Within DFT (r2SCAN), GaCuSrN (P4/nmm) is found to have a formation energy per atom of -0.51 eV per atom.
VMn3Ga2C2 (P3m1) was studied in DFT (LDA), where its net spin moment equals 0.66 μB/atom.
Within r2SCAN+D3(BJ)-ATM, Mg2Pd3Ga (P-3m1) is found to have an atomic volume of 15.0 Å³ per atom.
LaSrPSe (R3m) ((0001)-plane biaxial strain: +1.6%) was studied in DFT (r2SCAN), where its atomic volume equals 30.2 Å³ per atom.
Within TPSS, RbNaZnSe2 (I-4m2) (remark: doubtful: it includes the strain energy of another functional's geometry) is found to have a formation energy per atom of -0.93 eV per atom.
Mg2HgBeS4 (R3m) was studied in DFT-PBEsol, where its min. optical phonon freq. at Γ (imag. as negative) equals 27.23 cm⁻¹.
Cu5Sn (P2/m) was studied in BEEF-vdW, where its atomic volume equals 14.1 Å³ per atom.
Within hybrid DFT (HSE06), AgCNS (Pnnm) ((001)-plane biaxial strain: -1.5%) is found to have a min. optical phonon freq. at Γ (imag. as negative) of 16.96 cm⁻¹.